Computed values

## samarium vanadate (001) (#88)
DFT-r2SCAN results
ΔE_ads of undissociated H2 at the r²SCAN level: -0.14 eV

## Y3Cu2Al7 (02-21) (#166)
DFT-r2SCAN results
ΔE_ads of undissociated H2 at the r²SCAN level: -0.20 eV

## YTi2N3 (010) (#71)
DFT-r2SCAN results
ΔE_ads of undissociated H2 at the r²SCAN level: -0.09 eV

## CdZn3S4 (110) (#215)
DFT-r2SCAN results
ΔE_ads of undissociated H2 at the r²SCAN level: -0.14 eV